Simulation summary

Ag in solid solution in tungsten hemicarbide [P$\bar{3}$1m] (Δμ$_{i}$ ≤ 0 and vacancy E$_{f}$ ≥ 0 as the only bounds on the rich limits, no limits from other compounds) was studied in DFT (r2SCAN) (remark: not checked against measurements), where its Q$_{int}$ (equilibrium, W-rich, from the most stable site) equals 5.24 eV and its Q$_{int}$ (equilibrium, C-rich, from the most stable site) equals 5.28 eV. Au in solid solution in dimolybdenum nitride [I4$_{1}$/amd] (Δμ$_{i}$ ≤ 0 and vacancy E$_{f}$ ≥ 0 as the only bounds on the rich limits, no limits from other compounds) was studied in PBEsol on r2SCAN geometries (remark: not checked against measurements; the host's order may not be its lowest; the perfect host can distort, which makes this less sure; a lower, rearranged form of the interstitial may be missing; this route is in doubt), where its Q$_{int}$ (equilibrium, Mo-rich, from the most stable site) equals 6.23 eV and its Q$_{int}$ (equilibrium, N-rich, from the most stable site) equals 6.53 eV. Cu in solid solution in molybdenum hemicarbide [Pbcn] (Δμ$_{i}$ ≤ 0 and vacancy E$_{f}$ ≥ 0 as the only bounds on the rich limits, no limits from other compounds) was studied in optB86b-vdW on r2SCAN geometries (remark: not checked against measurements), where its Q$_{int}$ (equilibrium, Mo-rich, from the most stable site) equals 3.57 eV and its Q$_{int}$ (equilibrium, C-rich, from the most stable site) equals 3.85 eV. Within DFT (r2SCAN), Cu in solid solution in tantalum disilicide [P6$_{2}$22] (Δμ$_{i}$ ≤ 0 and vacancy E$_{f}$ ≥ 0 as the only bounds on the rich limits, no limits from other compounds) (remark: not checked against measurements) is found to have a Q$_{int}$ (equilibrium, Ta-rich, from the most stable site) of 4.11 eV and a Q$_{int}$ (equilibrium, Si-rich, from the most stable site) of 3.42 eV. Within optB86b-vdW on r2SCAN geometries, dissolved Mg in WSi2 [I4/mmm] (rich limits set by the pure elements or spontaneous vacancies, ignoring other compounds) (remark: not checked against measurements; may not be converged with the cell's size; this route is in doubt) is found to have a Q$_{int}$ (equilibrium, W-rich, from the most stable site) of 8.17 eV and a Q$_{int}$ (equilibrium, Si-rich, from the most stable site) of 7.71 eV. Si in solid solution in titanium(IV) carbide [Fm$\bar{3}$m] (Δμ$_{i}$ ≤ 0 and vacancy E$_{f}$ ≥ 0 as the only bounds on the rich limits, no limits from other compounds) was studied in RPBE on r2SCAN geometries (remark: not checked against measurements), where its Q$_{int}$ (equilibrium, Ti-rich, from the most stable site) equals 4.92 eV and its Q$_{int}$ (equilibrium, C-rich, from the most stable site) equals 5.17 eV. Al in solid solution in molybdenum mononitride [Pnma] (Δμ$_{i}$ ≤ 0 and vacancy E$_{f}$ ≥ 0 as the only bounds on the rich limits, no limits from other compounds) was studied in RPBE on r2SCAN geometries (remark: not checked against measurements; the perfect host can distort, which makes this less sure; this route is in doubt), where its Q$_{int}$ (equilibrium, Mo-rich, from the most stable site) equals 8.54 eV and its Q$_{int}$ (equilibrium, N-rich, from the most stable site) equals 8.98 eV. Within optB86b-vdW on r2SCAN geometries, Mo in solid solution in tantalum(IV) carbide [Fm$\bar{3}$m] (Δμ$_{i}$ ≤ 0 and vacancy E$_{f}$ ≥ 0 as the only bounds on the rich limits, no limits from other compounds) (remark: not checked against measurements) is found to have a Q$_{int}$ (equilibrium, Ta-rich, from the most stable site) of 10.44 eV and a Q$_{int}$ (equilibrium, C-rich, from the most stable site) of 11.04 eV. Dissolved Au in NiSi [Pnma] (rich limits set by the pure elements or spontaneous vacancies, ignoring other compounds) was studied in RPBE on r2SCAN geometries (remark: not checked against measurements), where its Q$_{int}$ (equilibrium, Ni-rich, from the most stable site) equals 3.76 eV and its Q$_{int}$ (equilibrium, Si-rich, from the most stable site) equals 3.47 eV. Dissolved Ag in TiSi2 [Fddd] (rich limits set by the pure elements or spontaneous vacancies, ignoring other compounds) was studied in PBEsol on r2SCAN geometries (remark: not checked against measurements), where its Q$_{int}$ (equilibrium, Ti-rich, from the most stable site) equals 3.33 eV and its Q$_{int}$ (equilibrium, Si-rich, from the most stable site) equals 3.37 eV. Within optB86b-vdW on r2SCAN geometries, Ta in solid solution in dititanium nitride [P4$_{2}$/mnm] (Δμ$_{i}$ ≤ 0 and vacancy E$_{f}$ ≥ 0 as the only bounds on the rich limits, no limits from other compounds) (remark: not checked against measurements) is found to have a Q$_{int}$ (equilibrium, Ti-rich, from the most stable site) of 6.08 eV and a Q$_{int}$ (equilibrium, N-rich, from the most stable site) of 8.26 eV. Within optB86b-vdW on r2SCAN geometries, Mn in solid solution in tungsten mononitride [Pm$\bar{3}$m] (Δμ$_{i}$ ≤ 0 and vacancy E$_{f}$ ≥ 0 as the only bounds on the rich limits, no limits from other compounds) (remark: not checked against measurements; this route is in doubt) is found to have a Q$_{int}$ (equilibrium, W-rich, from the most stable site) of 5.45 eV and a Q$_{int}$ (equilibrium, N-rich, from the most stable site) of 5.59 eV. Dissolved Au in CoSi2 [Fm-3m] (rich limits set by the pure elements or spontaneous vacancies, ignoring other compounds) was studied in RPBE on r2SCAN geometries (remark: not checked against measurements; a lower, disordered structure isn't counted; this route is in doubt), where its Q$_{int}$ (equilibrium, Co-rich, from the most stable site) equals 2.81 eV and its Q$_{int}$ (equilibrium, Si-rich, from the most stable site) equals 3.63 eV. Within RPBE on r2SCAN geometries, Cu in solid solution in iridium(IV) oxide [P4$_{2}$/mnm] (Δμ$_{i}$ ≤ 0 and vacancy E$_{f}$ ≥ 0 as the only bounds on the rich limits, no limits from other compounds) (remark: not checked against measurements; a structure wasn't relaxed in its final electronic state; this route is in doubt) is found to have a Q$_{int}$ (equilibrium, Ir-rich, from the most stable site) of 2.48 eV and a Q$_{int}$ (equilibrium, O-rich, from the most stable site) of 4.30 eV. Within PBEsol on r2SCAN geometries, Co in solid solution in zirconium(III) nitride [Fm$\bar{3}$m] (Δμ$_{i}$ ≤ 0 and vacancy E$_{f}$ ≥ 0 as the only bounds on the rich limits, no limits from other compounds) (remark: not checked against measurements) is found to have a Q$_{int}$ (equilibrium, Zr-rich, from the most stable site) of 4.26 eV and a Q$_{int}$ (equilibrium, N-rich, from the most stable site) of 5.06 eV. Cu in solid solution in Ta$_{4}$N$_{3}$ [I4/mmm] (ordered compound, chemical-potential bounds set by the pure elements or by vacancy formation energy reaching zero, other compounds ignored) was studied in RPBE on r2SCAN geometries (remark: not checked against measurements; this route is in doubt), where its Q$_{int}$ (equilibrium, Ta-rich, from the most stable site) equals 6.18 eV and its Q$_{int}$ (equilibrium, N-rich, from the most stable site) equals 6.27 eV.